## Co(0001) (clean surface), Cl atom (bonded to 3 Co of the surface) of reacted MoO2Cl2 (split into ClMoO2 (on Co) and Cl (on Co)), adsorbate coverage of 1.19 per nm²
PBEsol ΔSCF on r²SCAN+rVV10 geometries results
remark: its lab check passed, but had no case like this; other products may be lower
Fermi-referenced Cl 2p3/2 XPS binding energy calibrated to a single measured peak: 198.66 eV